Simulation summary

orthorhombic Mg3ZrAu2 (space group Pmc2_1) was studied in r²SCAN, where its elastic constant (C11) equals 142 GPa, its elastic constant (C12) equals 64.5 GPa, its elastic constant (C13) equals 69.2 GPa, its elastic constant (C22) equals 133 GPa, its elastic constant (C23) equals 45.8 GPa and its elastic constant (C33) equals 28.5 GPa.
Within r²SCAN, tetragonal MgIr2Al2 (space group P4/mbm) (remark: elastically unstable) is found to have an elastic constant (C11) of 196 GPa, an elastic constant (C12) of 226 GPa, an elastic constant (C13) of 84.9 GPa, an elastic constant (C33) of 434 GPa, an elastic constant (C44) of 87.9 GPa and an elastic constant (C66) of 51.7 GPa.
Within r²SCAN, monoclinic IrPd3B2 (space group C2/m) is found to have an elastic constant (C46) of -29.6 GPa.
BSF (space group Amm2) was studied in r²SCAN+rVV10, where its elastic constant (C11) equals 254 GPa, its elastic constant (C12) equals 2.0 GPa, its elastic constant (C13) equals 3.7 GPa, its elastic constant (C22) equals 19.1 GPa, its elastic constant (C23) equals 4.0 GPa and its elastic constant (C33) equals 23.0 GPa.
orthoferrosilite (FeSiO3) was studied in r²SCAN+U, where its elastic constant (C11) equals 154 GPa, its elastic constant (C12) equals 62.8 GPa, its elastic constant (C13) equals 39.3 GPa, its elastic constant (C22) equals 195 GPa, its elastic constant (C23) equals 84.8 GPa and its elastic constant (C33) equals 139 GPa.
Within r²SCAN+U, CoSnF4 (space group P-1) is found to have an elastic constant (C44) of 28.4 GPa, an elastic constant (C55) of 35.8 GPa, an elastic constant (C66) of 31.2 GPa, an elastic constant (C14) of -3.9 GPa, an elastic constant (C15) of 9.0 GPa and an elastic constant (C16) of -4.6 GPa.
triclinic K9Sm3Si12O32F2 (space group P-1) was studied in r²SCAN, where its elastic constant (C44) equals 44.1 GPa, its elastic constant (C55) equals 23.1 GPa, its elastic constant (C66) equals 31.4 GPa, its elastic constant (C14) equals 3.1 GPa, its elastic constant (C15) equals -1.0 GPa and its elastic constant (C16) equals 2.1 GPa.
hexagonal Na3Ca3AlSb4 (space group P6_3mc) was studied in r²SCAN+rVV10, where its elastic constant (C11) equals 62.0 GPa, its elastic constant (C12) equals 23.4 GPa, its elastic constant (C13) equals 18.9 GPa, its elastic constant (C33) equals 56.2 GPa and its elastic constant (C44) equals 15.8 GPa.